compound; symmetry; case; theory; remark; result
ZnSrC2O6; R-3, no. 148; -; r2SCAN meta-GGA; -; electron effective mass 0.93 m0
HgRb2SiSe4; I-42m, no. 121; -; HSE06 hybrid DFT; -; minimum optical phonon frequency ω_min at the Γ point (imaginary modes negative) 37.63 cm-1
BiSnIn2Cu; P3m1, no. 156; with the lattice vectors of AuIn2SnBi; DFT (PBEsol); -; density of states within about 0.2 eV of the Fermi energy 0.504 states/eV per atom
B3N2P; Imm2, no. 44; (100) plane strained biaxially by -1.5%; GFN1-xTB (tight binding); -; volume per atom 7.6 Å³ per atom
GaZn2CsSe4; I222, no. 23; -; r2SCAN+D3(BJ)-ATM; -; electron effective mass 0.27 m0
Rb2TiBrCl5; I4mm; -; r2SCAN meta-GGA; doubtful; electron effective mass 2.56 m0
Ba2Sb; Fm-3m; on the lattice of Ba2As; HISS+SOC; -; "density of states within about 0.2 eV of the Fermi energy 0.449 states/eV per atom; ⟨vF⟩ 4.998 10⁵ m/s"
Pt2TiS3Se3; P3m1, no. 156; -; r2SCAN+D3(BJ); -; "unit cell dimension a 3.581 Å; lattice constant c 16.66 Å; density 6.918 g/cm^3; average distance from each atom to its closest neighbor 2.447 Å; shortest center-to-vertex distance in the S coordination polyhedron 2.406 Å; d_max from S to its first coordination shell 2.434 Å"
AuCaSr2; Amm2, no. 38; -; PET-OMat-S (machine-learned potential); -; volume per atom 40.5 Å³ per atom
Lu2RuNi3; R-3m; -; DFT-LDA; doubtful: it includes the strain energy of another functional's geometry; E_f -0.44 eV per atom
TlAsSe2; R3m, no. 160; with the lattice vectors of TlAsTe2; LC-ωPBE+SOC; without LO-TO splitting; highest optical phonon frequency at Γ 214 cm-1
MgCdIn; F-43m; -; HSE12s; -; density of states within about 0.4 eV of the Fermi energy 0.352 states/eV per atom